First-principles data

Task: estimate the rev-vdW-DF2 result for Fe₂(CO)₆(Se₂)(s) (molecular solid crystallizing in P1̄, primitive cell containing 2 formula units).
Answer: D_calc 2.642 g/cm3 and wavenumber of the softest optical mode at Γ 22 1/cm